Simulation summary

H atom on Ni-terminated δ-Ni2Si(100) with axes b < a < c and a precoverage of 5.7 Cl atoms nm⁻², surface cell area 1.05 nm²
functional: rev-vdW-DF2
shortest adsorbate-to-substrate H–Ni bond distance: 1.64 Å